- BaThB2O6 [No. 167]: r²SCAN volume 15.0 Å³ per atom